Simulation summary

Calculations on a (110) slab of K2NiF4-type O4SnSr2 in I4/mmm, tetragonal (a half layer of O termination above Sr2SnO2, from the bulk band edges) with hybrid DFT (HSE06) yield an electron affinity of 2.4 eV. With hybrid DFT (HSE06), we obtain for a (01-1) slab of B4O11Sc2Sr2 in P-1, triclinic (Sr termination above O, from the bulk band edges) an electron affinity of -0.1 eV. Calculations on a (101) slab of BeGe2N4Zn in I-4, tetragonal (a half layer of Zn termination above N, from the bulk band edges) with DFT (r2SCAN) yield an electron affinity of 3.2 eV. With DFT (r2SCAN), we obtain for a (001) slab of O4Se4TiY4 in C2/m, monoclinic (O termination above 2 Y, from the bulk band edges) an electron affinity of 4.2 eV.